Simulation summary

With DFT (r2SCAN), we obtain for Nb interstitial in a-Ti42C17N41 (seeded in the largest open-volume sites and relaxed, site-averaged) (remark: a learned potential made the glass) an atoms-in-molecules (AIM) charge on Nb in its relaxed site of 1.66 e, a Bader volume of Nb at its equilibrium site of 13.1 Å^3, a local moment on the Nb atom at its resting site of 0.0 μB and a dNN of Nb at its relaxed site of 2.10 Å.

With DFT (r2SCAN), we obtain for Nb on Al's site at the antiphase boundary on (110) in RhAl in Pm-3m (with a shift of 1/2[1-11], after sliding sideways from the ideal structure) a Bader charge of Nb at the site nearest the fault plane of 1.38 e, a nearest-neighbour distance of Nb at the site closest to the fault plane of 2.534 Å, a Bader charge on Nb in the bulk-like region far from the fault of 1.45 e, a dNN(Nb) far from the fault of 2.608 Å and a V_rel (far from the fault) of 7.6 Å^3.

With r2SCAN+rVV10, we obtain for lone niobium atom on a free-standing one-layer 1H-MoS2 membrane with one vacant S column (two S atoms missing) (at the relaxed adatom position) a QTAIM charge of Nb of 0.92 e, a Hirshfeld moment on Nb of 0.03 μB, a total spin moment of the cell of 1 μB, a shortest niobium–molybdenum distance of 2.51 Å and a shortest niobium–sulfur distance of 2.62 Å.

Calculations on lone niobium atom on a free-standing one-layer 1H-NbS2 membrane with one missing S atom in the top face (as adsorbed, incident from above) with rev-vdW-DF2 yield a QTAIM charge of Nb of 0.77 e, a Hirshfeld moment on Nb of 0.00 μB, a total spin moment of the cell of 0 μB, a shortest niobium–sulfur distance of 2.38 Å and a closest Nb-Nb contact of 2.68 Å.